First-principles data

orthorhombic Al4NiZr (Cmcm, No. 63) by r2SCAN -> Zr 4d orbital occupancy per atom 3.2, Zr 4d-band center vs. E_F (occupied states) -2.50 eV, Ni 3d orbital occupancy per atom 8.9, Ni 3d-band center vs. E_F (occupied states) -2.95 eV, Al 3p orbital occupancy per atom 2.2, Al 3p-band center vs. E_F (occupied states) -4.09 eV
Zr3Rh9Sn3Si2 (P-62m) by r2SCAN -> Sn 5p orbital occupancy per atom 2.7, Sn 5p-band center vs. E_F (occupied states) -4.03 eV, Si 3p orbital occupancy per atom 2.7, Si 3p-band center vs. E_F (occupied states) -4.83 eV